the reaction between Si(OH)₂(CH₃)(OSiH₃) and H₂SO₄ in aqueous solution giving Si(OH)₂(CH₃)(OS(O)₂(OH)) and SiH₃(OH) (1 molar in pure water, molecules treated as undissociated, explicit solvent omitted) was studied in ωB97M-V/C-PCM//B3LYP-D4 (remark: checked against only a few measurements), where its change in Gibbs energy on reaction at 25 °C equals 10.7 kJ/mol. the reaction H₂O + SiF₂(OH)(OSiF₃) → SiF₃(OH) + SiF₂(OH)₂ in aqueous solution (1 molar in pure water, molecules treated as undissociated, explicit solvent omitted) was studied in DLPNO-CCSD(T)/CBS//B3LYP-D4 plus ωB97M-V/SMD solvation (remark: checked against only a few measurements), where its change in Gibbs energy on reaction at 25 °C equals -7.4 kJ/mol. the aqueous reaction H3PO4 + [Al(OH)3(NH2)]⁻ → NH3 + [P(O)(OH)2(OAl(OH)3)]⁻ (1 molar in pure water, molecules treated as undissociated, explicit solvent omitted) was studied in LC-ωPBE-D3(BJ)/SMD//B3LYP-D4 (remark: checked against only a few measurements), where its change in Gibbs energy on reaction at 25 °C equals -134.1 kJ/mol. Within PBE0-D3(BJ)/SMD//B3LYP-D4, the reaction HCl + S(GeH₃)(GeH₂OH) → GeH₂Cl(OH) + SH(GeH₃) in aqueous solution (1 molar in pure water, molecules treated as undissociated, explicit solvent omitted) (remark: checked against only a few measurements) is found to have a change in Gibbs energy on reaction at 25 °C of -28.9 kJ/mol. Within ωB97M-V/SMD//B3LYP-D4, the aqueous reaction HF + Ge(OH)(GeH3)2(SiH3) → GeH4 + GeF(OH)(GeH3)(SiH3) (undissociated molecules at 1 mol/L in pure water, no explicit solvent) (remark: checked against only a few measurements; the continuum hydrates HF too weakly) is found to have a change in Gibbs energy on reaction at 25 °C of -44.2 kJ/mol and a reaction energy (electronic, no ZPE or thermal corrections) of -34.3 kJ/mol. the aqueous reaction Si(CH3)3(OSi(OH)3) + HCl → SiCl(CH3)3 + Si(OH)4 (undissociated molecules at 1 mol/L in pure water, no explicit solvent) was studied in PBE0-D3(BJ)/SMD//B3LYP-D4 (remark: checked against only a few measurements), where its change in Gibbs energy on reaction at 25 °C equals -13.9 kJ/mol. Within LC-ωPBE-D3(BJ)/SMD//B3LYP-D4, the aqueous reaction H2O + Sc(OH)2(OSc(OH)2(H2O))(H2O) → Sc(OH)3(H2O) + Sc(OH)3(H2O) (undissociated molecules at 1 mol/L in pure water, no explicit solvent) (remark: checked against only a few measurements) is found to have a change in Gibbs energy on reaction at 25 °C of 39.7 kJ/mol. Within ωB97M-V/C-PCM//B3LYP-D4, the aqueous reaction HF + Ge(SiH3)3(SiH2OH) → SiH2F(OH) + GeH(SiH3)3 (undissociated molecules at 1 mol/L in pure water, no explicit solvent) (remark: checked against only a few measurements) is found to have a change in Gibbs energy on reaction at 25 °C of -125.2 kJ/mol. the process H₂O + Zr(OH)₃(OSi(OH)₃) → Si(OH)₄ + Zr(OH)₄ in the aqueous phase (1 molar in pure water, molecules treated as undissociated, explicit solvent omitted) was studied in r2SCAN-D4/SMD//B3LYP-D4 (remark: checked against only a few measurements), where its change in Gibbs energy on reaction at 25 °C equals 11.0 kJ/mol. the process H₂O₂ + Si(OH)₃(OGe(OH)₃) → Ge(OH)₃(OOH) + Si(OH)₄ in the aqueous phase (1 molar in pure water, molecules treated as undissociated, explicit solvent omitted) was studied in ωB97M-V/C-PCM//B3LYP-D4 (remark: checked against only a few measurements), where its change in Gibbs energy on reaction at 25 °C equals 20.3 kJ/mol. Within ωB97M-V/SMD//B3LYP-D4, the reaction H₂O + Al(OH)₂(SbH₂)(H₂O) → Al(OH)₃(H₂O) + SbH₃ in aqueous solution (1 molar in pure water, molecules treated as undissociated, explicit solvent omitted) (remark: checked against only a few measurements) is found to have a change in Gibbs energy on reaction at 25 °C of -87.1 kJ/mol and a reaction energy (electronic, no ZPE or thermal corrections) of -67.0 kJ/mol. the aqueous reaction H2O + Zr(OH)3(OZrF3) → ZrF3(OH) + Zr(OH)4 (undissociated molecules at 1 mol/L in pure water, no explicit solvent) was studied in DLPNO-CCSD(T)/CBS//B3LYP-D4 plus ωB97M-V/SMD solvation (remark: checked against only a few measurements), where its change in Gibbs energy on reaction at 25 °C equals 17.0 kJ/mol.